According to HSE06-D3(BJ)//r2SCAN+rVV10, the etch step (*O)SiF3 + NH3(g) → *OH + SiF3(NH2)(g) (NH3 breaking the last Si-O back bond; once the site has reacted with 2 HF) on α-cristobalite SiO2(101) surface with 4.9 single silanols/nm² (lateral cell size: 1.63 nm²) (remark: r2SCAN+rVV10 missed its lab check on barriers; a higher saddle may lie on the way; a lower path may exist) has an activation barrier (from the adsorbed state) of 1.56 eV, a transition-state energy (relative to the separated reactants) of 0.70 eV, a reverse barrier (from the adsorbed products) of 0.76 eV and an overall barrier (largest rise from any state to a later one, desorption included) of 1.56 eV.

At the HSE06-D3(BJ)//r2SCAN+rVV10 level, the reaction SiCl4(g) → SiCl3* + Cl* (dissociative adsorption; the two halves go to the two atoms of one dimer) at whichever two nearby dimer atoms give the lowest path (bare Si and bare Si) on bare Si(001)-2×1 surface (2.36 nm² simulation cell) (remark: r2SCAN+rVV10 missed its lab check on barriers) shows an activation barrier (from the adsorbed state) of 0.28 eV, a transition-state energy (relative to the separated reactants) of -0.33 eV, a reverse barrier of 2.47 eV and an overall barrier (largest rise from any state to a later one) of 0.28 eV.